bixbyite In2O3 (Ia-3), Mg on In's site next to a vacancy of In, charge 0, spin 1, on the In site with 6 O at a mean 2.18 Å and the In site with 6 O at a mean 2.19 Å, about C1 symmetry, nucleus: In with 5 O at 2.09 to 2.16 Å, 3.71 Å from the atom with the most spin / hybrid DFT (HSE06) (remark: the isotropic part lacks core polarization) / A(¹¹⁵In) principal value (smallest in magnitude) -7.97 MHz / principal ¹¹⁵In hyperfine coupling constant of intermediate magnitude -10.0 MHz / largest-magnitude principal value of the ¹¹⁵In hyperfine tensor -10.3 MHz